DFT results

CaAl2O4 (calcium aluminum oxide) in P2_1/c, no. 14, (001) face, O-terminated, with 2 O beneath, from the bulk band edges by HSE06 -> conduction band minimum below the vacuum level 1.65 eV
EuDyCuS3 (europium dysprosium copper sulfide) in Pnma, no. 62, (001) face, terminated by a half-occupied layer of Eu, with S beneath, from the bulk band edges by r²SCAN (remark: 4f levels left out) -> conduction band minimum below the vacuum level 2.20 eV